First-principles data

1. trigonal Ga2NP in P3m1, neutral nitrogen monovacancy (site 1 of 2), 32-atom cell, from the pure elements: PET-OMat-S (machine-learned potential) ΔEf 2.17 eV
2. chalcopyrite ZGP in I-42d, neutral zinc-on-phosphorus antisite, 32-atom cell: DFT (PBE) mean radial displacement of the defect's first coordination shell (positive outward) 0.134 Å, largest displacement of a host atom 0.275 Å